Within DFT-r2SCAN, GaN (P63mc) (wurtzite structure, in shear on (10-10) along [-12-10], other stresses relaxed) is found to have a strain normal to the shear plane at 1.4% shear strain of 0.0 %, a strain normal to the shear plane at 3.5% shear strain of 0.1 %, a strain normal to the shear plane at 7% shear strain of 0.4 %, a strain normal to the shear plane at 10.5% shear strain of 0.8 %, a strain normal to the shear plane at 14% shear strain of 1.3 % and a strain normal to the shear plane at 17.5% shear strain of 1.9 %.
Within PBE0-D3(BJ), the gas-phase reaction PbI4 → PbI3 + I is found to have a BDE at 298 K of 145.8 kJ/mol and a reaction entropy at 298 K and 1 bar of 154 J/(mol K).
Within optB88-vdW//r²SCAN+rVV10, the reaction MoOCl4 → MoOCl3* + Cl* on clean (111) facet of Ir (1.02 nm² of surface per supercell) (remark: not checked against measurements; other bonds change too) is found to have a ΔEr for forming the adsorbed products from the non-interacting reactants of -2.82 eV.
the 8-formula-unit anatase TiO2 cell containing 2 substitutional Al_Ti and 2 interstitial H_i (relaxed to zero stress, lowest-energy configuration sampled, SG P21, axes as in ideal anatase, a ≤ b) was studied in DFT-PBEsol (remark: not checked against measurements; includes local shifts around the defects), where its average polar displacement of Ti along a equals 0.023 angstrom, its mean polar off-centring of titanium along the b axis equals 0.023 angstrom, its c component of the average Ti polar displacement equals 0.000 angstrom and its ionic dipole moment per unit volume from formal charges equals 0.7 μC/cm2.
A Be monovacancy neighboring an interstitial H atom (V_Be–H_i) in bromellite (BeO) (minimum-energy configuration at every charge state) was studied in DFT-HSE06 (remark: not checked against measurements), where its lowest principal value of the defect elastic dipole, q = -1, Fermi energy at the valence-band maximum (expansion positive) equals 0.6 eV, its intermediate principal component of the defect elastic dipole in charge state -1, Fermi energy at the valence-band maximum, positive for a defect that expands the host equals 4.9 eV and its elastic dipole tensor, max. principal value (q = -1, EF at VBM, > 0 for expansion) equals 7.2 eV.
Within PBE0-D3(BJ)//ωB97X-D3(BJ), cleavage of the SiO–F bond in gas-phase SiOF (remark: not checked against measurements) is found to have a bond dissociation energy (BDE) at 0 K of 3.66 eV.
Within r²SCAN+rVV10, MoO2Cl2 adsorbed on a full inhibitor layer of aniline (bound by aniline → C6H6N* + H*; 1.4 per nm²), less one molecule per cell, on SiO2 (amorphous, dried, strained exposed Si, 1.4 free OH/nm²) (1.45 nm² of surface per supercell) (remark: one patch of a glass that a learned potential made; the slab has a lower form) is found to have a d_min(O_molecule–H_surface) of 1.85 angstrom, a d_min(O_molecule–Si_surface) of 1.79 angstrom, a height of the precursor's Mo relative to the undisturbed layer's topmost non-H atom of 0.1 angstrom and a sum of the Bader net atomic charges over the adsorbed molecule of -0.31 e.
The reaction MoCl5 → MoCl4* + Cl* at a full inhibitor layer of butylphosphonic acid (bound by BuPO3H2 + OH* → PC4H10O3* + H2O; 3.4 per nm²) on amorphous TiO2 with 4.1 OH per nm² (1.46 nm² cell) was studied in r²SCAN+rVV10 (remark: not checked against measurements; a product has no bond to the surface, and might desorb; a surface atom is drawn up, over an unknown barrier; one patch of a glass that a learned potential made), where its ΔEr for forming the adsorbed products from the non-interacting reactants equals -0.96 eV.